At the r2SCAN+rVV10 level, SrBaSiS4 (P21/m, no. 11) shows a rms displacement along one axis at 0 K (Ba) of 0.042 Å, a rms displacement along one axis at 0 K (Sr) of 0.048 Å, a rms displacement along one axis at 0 K (Si) of 0.049 Å and a rms displacement along one axis at 0 K (S) of 0.058 Å. At the r2SCAN+rVV10 level, MnBa3S5 (I4/mcm, no. 140) shows a rms displacement along one axis at 0 K (Ba) of 0.042 Å, a rms displacement along one axis at 0 K (Mn) of 0.045 Å and a rms displacement along one axis at 0 K (S) of 0.060 Å. According to r2SCAN, In2AlN3 (Cmc21) has a rms displacement along one axis at 0 K (In) of 0.034 Å, a rms displacement along one axis at 0 K (Al) of 0.043 Å and a rms displacement along one axis at 0 K (N) of 0.051 Å. According to r2SCAN+rVV10, indium monosulfide (InS) (R3m, no. 160) has a rms displacement along one axis at 0 K (In) of 0.052 Å and a rms displacement along one axis at 0 K (S) of 0.055 Å. According to r2SCAN+rVV10, Ca8SrAs6 (R-3, no. 148) has a rms displacement along one axis at 0 K (Sr) of 0.046 Å, a rms displacement along one axis at 0 K (Ca) of 0.055 Å and a rms displacement along one axis at 0 K (As) of 0.046 Å. According to r2SCAN+U+rVV10, chromium tetrafluoride (CrF4) (C2/c, no. 15) has a rms displacement along one axis at 0 K (Cr) of 0.040 Å and a rms displacement along one axis at 0 K (F) of 0.064 Å. According to r2SCAN, SnZnCuO4 (Imma, no. 74) has a rms displacement along one axis at 0 K (Cu) of 0.040 Å, a rms displacement along one axis at 0 K (Zn) of 0.041 Å, a rms displacement along one axis at 0 K (Sn) of 0.031 Å and a rms displacement along one axis at 0 K (O) of 0.053 Å. At the r2SCAN+U level, CrVO4-type iron vanadate shows a rms displacement along one axis at 0 K (Fe) of 0.041 Å, a rms displacement along one axis at 0 K (V) of 0.037 Å and a rms displacement along one axis at 0 K (O) of 0.057 Å. At the r2SCAN level, ilmenite-type MgNaCl3 shows a rms displacement along one axis at 0 K (Na) of 0.074 Å, a rms displacement along one axis at 0 K (Mg) of 0.061 Å and a rms displacement along one axis at 0 K (Cl) of 0.061 Å. According to r2SCAN, PtSr2SbO6 (C2/m, no. 12) has a rms displacement along one axis at 0 K (Sr) of 0.041 Å, a rms displacement along one axis at 0 K (Pt) of 0.028 Å, a rms displacement along one axis at 0 K (Sb) of 0.030 Å and a rms displacement along one axis at 0 K (O) of 0.057 Å. At the r2SCAN level, AgTi2 (I4/mmm, no. 139) shows a rms displacement along one axis at 0 K (Ti) of 0.043 Å and a rms displacement along one axis at 0 K (Ag) of 0.040 Å. At the r2SCAN+rVV10 level, Sr3Ga2As4 (C2/c) shows a rms displacement along one axis at 0 K (Sr) of 0.046 Å, a rms displacement along one axis at 0 K (Ga) of 0.044 Å and a rms displacement along one axis at 0 K (As) of 0.043 Å. According to r2SCAN, ThB4O8 (C2/c) has a rms displacement along one axis at 0 K (Th) of 0.027 Å, a rms displacement along one axis at 0 K (B) of 0.048 Å and a rms displacement along one axis at 0 K (O) of 0.049 Å. At the r2SCAN+rVV10 level, ZnBaOTe (P63mc, no. 186) shows a rms displacement along one axis at 0 K (Ba) of 0.039 Å, a rms displacement along one axis at 0 K (Zn) of 0.048 Å, a rms displacement along one axis at 0 K (O) of 0.062 Å and a rms displacement along one axis at 0 K (Te) of 0.039 Å. At the r2SCAN level, AlFe6Ge (P4/mmm, no. 123) shows a rms displacement along one axis at 0 K (Fe) of 0.040 Å, a rms displacement along one axis at 0 K (Al) of 0.047 Å and a rms displacement along one axis at 0 K (Ge) of 0.038 Å. At the r2SCAN+U level, Ag5Cr2F12 (C2/m) shows a rms displacement along one axis at 0 K (Ag) of 0.048 Å, a rms displacement along one axis at 0 K (Cr) of 0.043 Å and a rms displacement along one axis at 0 K (F) of 0.070 Å. According to r2SCAN+U, FeNa2F5 (C2/c, no. 15) has a rms displacement along one axis at 0 K (Na) of 0.067 Å, a rms displacement along one axis at 0 K (Fe) of 0.043 Å and a rms displacement along one axis at 0 K (F) of 0.069 Å. At the r2SCAN level, SnNb3S6 (P63/mcm) shows a rms displacement along one axis at 0 K (Sn) of 0.046 Å, a rms displacement along one axis at 0 K (Nb) of 0.034 Å and a rms displacement along one axis at 0 K (S) of 0.046 Å. At the r2SCAN+rVV10 level, Ag3TaSe4 (P-43m) shows a rms displacement along one axis at 0 K (Ag) of 0.053 Å, a rms displacement along one axis at 0 K (Ta) of 0.034 Å and a rms displacement along one axis at 0 K (Se) of 0.047 Å. According to r2SCAN, Zn4P6ON12 (I-43m) has a rms displacement along one axis at 0 K (Zn) of 0.041 Å, a rms displacement along one axis at 0 K (P) of 0.036 Å, a rms displacement along one axis at 0 K (O) of 0.055 Å and a rms displacement along one axis at 0 K (N) of 0.049 Å. According to r2SCAN, Cu2Tm2O5 (Pna21, no. 33) has a rms displacement along one axis at 0 K (Tm) of 0.030 Å, a rms displacement along one axis at 0 K (Cu) of 0.041 Å and a rms displacement along one axis at 0 K (O) of 0.054 Å. At the r2SCAN level, PtCuLa4Ba2O10 (Cmmm, no. 65) shows a rms displacement along one axis at 0 K (Ba) of 0.040 Å, a rms displacement along one axis at 0 K (La) of 0.032 Å, a rms displacement along one axis at 0 K (Cu) of 0.038 Å, a rms displacement along one axis at 0 K (Pt) of 0.028 Å and a rms displacement along one axis at 0 K (O) of 0.063 Å. At the r2SCAN level, cubic beryllium nitride shows a rms displacement along one axis at 0 K (Be) of 0.058 Å and a rms displacement along one axis at 0 K (N) of 0.046 Å. According to r2SCAN+rVV10, Ag2ZnGeTe4 (I-4) has a rms displacement along one axis at 0 K (Ag) of 0.053 Å, a rms displacement along one axis at 0 K (Zn) of 0.052 Å, a rms displacement along one axis at 0 K (Ge) of 0.044 Å and a rms displacement along one axis at 0 K (Te) of 0.042 Å.